DFT results

Task: estimate the r2SCAN meta-GGA result for MgAs2Se4 (C2/m).
Answer: volume 26.1 Å³ per atom

Task: estimate the Boltzmann equation in PET-MAD, on a structure that the potential relaxed and DFT didn't result for CaZrP2O8 (I-4m2) (temperature: 300, grain: 20).
Answer: mean lattice thermal conductivity in grains of 20 nm at 300 K by the Boltzmann equation in a learned potential 4.87 W/(m K)

Q: What does r2SCAN meta-GGA give for BiTa3S6 (P63/mcm)?
A: The density is 7.54 g/cm³, the energy above competing phases is 22 meV/atom and the cohesive energy is 5.47 eV/atom.

Task: estimate the r2SCAN+rVV10 result for the (01-15) surface plane of Bi2Hg3O6 (R-3c).
Answer: surface energy 0.34 J/m²